Calculated properties

Within PBEsol, the (100) surface of Sr2HfTiO6 (I4/m) (5.6 Å film) is found to have an electron affinity (EA) of 1.81 eV.
A two-dimensional crystal of SnSSe was studied in PBE (remark: doubtful), where its electron affinity (EA) equals 5.11 eV.